Simulation summary

ordered Ge0.25Si0.75 (space group P-4m2), In_Ge defect, an ordered alloy, with the pure elements as reservoirs
functional: r2SCAN with HSE06 band edges
remark: not checked against measurements
formation energy with Fermi level in mid gap: 1.27 eV
most stable charge with Fermi level in mid gap: -1 e

zinc-blende GeSi (space group F-43m), Ba on Ge's site, with the pure elements as reservoirs
functional: r2SCAN with HSE06 band edges
remark: not converged with the cell's size; not checked against measurements
formation energy with Fermi level in mid gap: 3.40 eV
most stable charge with Fermi level in mid gap: -1 e